| crystal | system | theory | remark | Hf–O separation at the saddle point for the bond that forms [Å] | Cl–Ti separation at the saddle point for the bond that forms [Å] | dTS(Hf–Cl) of the bond cleaved in the reaction [Å] | lower limit of the transition-state imaginary frequency [cm-1] |
|---|---|---|---|---|---|---|---|
| OH-terminated amorphous TiO2 (4.1 OH nm⁻²) | reaction HfCl4 → HfCl3* + Cl*, 1.46 nm² cell | r2SCAN+rVV10 | one patch of a glass that a learned potential made | 2.08 | 2.31 | 3.27 | 50 |